DFT results

ordered In0.5Al0.5P0.5As0.5 [Pmm2, #25], ε_biax = -3% in the (001) plane / SevenNet-l3i5 (machine-learned potential) / volume: 24.1 Å³ per atom
ordered W0.5Mo0.5O3, freestanding sheet, -1.2% uniaxial strain along the shortest lattice vector / GGA-PBE / lattice parameter along the a axis: 3.679 Å / b-axis lattice constant: 3.863 Å / avg. NN distance rNN: 1.782 Å / out-of-plane distance between the outermost atoms: 6.494 Å / shortest center-to-vertex distance in the Mo coordination polyhedron: 1.679 Å / longest center-to-vertex distance in the Mo coordination polyhedron: 2.123 Å
ZnSe [P6_3mc, #186], in the ZnS lattice / HSE06@PBE / calculated energy band gap: 3.20 eV [observed: unstrained ZnSe (hexagonal, P63mc): band gap = 2.79 eV]
KLaRu2O6 [Amm2, #38], ε_biax = +1.2% in the (001) plane / GGA-PBEsol / lattice parameter along the a axis: 7.442 Å / b-axis lattice constant: 3.256 Å / c: 10.02 Å / density ρ: 6.514 g/cm^3 / avg. NN distance rNN: 2.084 Å / shortest center-to-vertex distance in the Ru coordination polyhedron: 1.860 Å